With r2SCAN+rVV10, we obtain for the reaction SiH3Cl → SiH3* + Cl* on bare Si0.5Ge0.5(100), with buckled dimers (p(2×2)) (1.22 nm² cell) (remark: one random arrangement of the alloy) a Cl–Si bond length of the newly formed bond in the product of 2.10 Å and a Si–Ge bond length of the newly formed bond in the product of 2.38 Å.
Calculations on the ligand transfer O* + SO2Cl2 → O-SO2Cl* + Cl*, which hands Cl to a top Si atom (originally bonded to 4 O) on amorphous SiO2 with 1.4 free OH per nm² (1.45 nm² cell) with r2SCAN+rVV10 (remark: one patch of a glass that a learned potential made; the site is in a strained three-membered ring; the surface is metastable, as it has a lower form) yield a new Cl–Si bond length in the product of 2.07 Å and a new S–O bond length in the product of 1.58 Å.